Simulation summary

gaseous Si(SiCl3)⁺ (singlet, rearranged, cation of: (trichlorosilyl)silicon) was studied in ωB97X-D3(BJ), where its separation between the silicon atoms equals 2.450 Å. Within DD-RSH-CAM, Mg on Dy's site in Dy2O3 (Ia-3) (on the 8a site with 6 O neighbours at a mean 2.28 Å) (remark: the host's gap may be too wide; this method missed its lab check; 4f levels left out) is found to have a (3+/2+) defect level above the top of the valence band of 1.16 eV, a (3+/2+) defect level below the bottom of the conduction band of 5.58 eV, a (2+/1+) defect level above the top of the valence band of 1.57 eV, a (2+/1+) defect level below the bottom of the conduction band of 5.17 eV, a (1+/1-) defect level above the top of the valence band of 1.94 eV and a (1+/1-) defect level below the bottom of the conduction band of 4.80 eV. Within ωB97M-V/C-PCM//B3LYP-D4, the aqueous cleavage of the Si-O bond of SiF3-OSi(OH)3 (a cluster model of SiO2) by HF2⁻ (3 further explicit waters, etchant at 1 mol/L, associative path) (remark: this method missed its lab check; in ωB97M-V/SMD it lies below a neighboring minimum, so is no barrier from that side) is found to have a TS3 free energy referenced to the free reactants (H transfer, 25 °C) of -38.7 kJ/mol. An O atom (neighbours Zn at 1.93 Å (which has 4 O), In at 2.10 Å (5 O), In at 2.11 Å (4 O); 2.45 Å from the defect) at interstitial H (charge -1; as H on metal; nearest metals Zn at 1.7 Å, In at 2.0 Å, Zn at 2.7 Å, In at 2.8 Å and In at 3.2 Å) in In-Zn-O in the amorphous phase (In:Zn at. ratio 2:1) was studied in r2SCAN ΔSCF (remark: not checked against measurements; a learned potential made the glass; usually not the lowest form at this charge; without the cell's charged background, about 0.2 eV higher per unit of positive charge), where its O 1s BE shift vs. mean O BE of the defect-free film equals -0.37 eV. Within PBE0-D3(BJ)//ωB97X-D3(BJ), dissociative electron attachment to gas-phase WO2S yielding WOS⁻ + O (remark: not checked against measurements) is found to have a thermodynamic threshold (T = 0 K) of 3.97 eV. Within PBEsol ΔSCF on r2SCAN geometries, F replacing O (F_{O}) in beta-Ga2O3 (charge +1, on the O site with 3 Ga at 1.84 to 1.94 Å, atom: Ga with 3 O at 1.80 to 1.82 Å and 1 F at 1.93 Å, 1.9 Å from the defect) (remark: such values missed their lab check, which had only other elements) is found to have a Ga 2p binding energy shift with respect to the corresponding site in the pristine bulk of 0.93 eV and a Ga 2p core-level binding energy shift relative to the average over Ga sites in the perfect crystal of 0.99 eV. CN adsorbed on Hf/N-terminated HfN(100) (1.03 nm² cell) was studied in r2SCAN+rVV10//rev-vdW-DF2 (remark: not checked against measurements), where its ΔEf per adsorbate at θ = 1.0 nm⁻² (ref. CH4(g), NH3(g), H2(g)) equals 1.41 eV, its ΔEf per adsorbate at θ = 2.9 nm⁻² (ref. CH4(g), NH3(g), H2(g)) equals 1.49 eV, its ΔEf per adsorbate at θ = 3.9 nm⁻² (ref. CH4(g), NH3(g), H2(g)) equals 1.53 eV, its ΔEf per adsorbate at θ = 4.9 nm⁻² (ref. CH4(g), NH3(g), H2(g)) equals 1.59 eV, its ΔEf per adsorbate at θ = 5.8 nm⁻² (ref. CH4(g), NH3(g), H2(g)) equals 1.67 eV and its ΔEf per adsorbate at θ = 6.8 nm⁻² (ref. CH4(g), NH3(g), H2(g)) equals 1.81 eV. Within r2SCAN+rVV10//rev-vdW-DF2, O2 adsorbed on the Al/Co-terminated CoAl(110) surface (remark: the same calculation in rev-vdW-DF2 missed its lab check on binding energies; some starts fell apart, so it may be short-lived; the slab's lower magnetic state isn't used) is found to have a harmonic Gibbs free energy of adsorption at 10 Pa and 200 °C of -0.96 eV, a harmonic Gibbs free energy of adsorption at 10 Pa and 300 °C of -0.71 eV and a harmonic Gibbs free energy of adsorption at 10 Pa and 400 °C of -0.47 eV.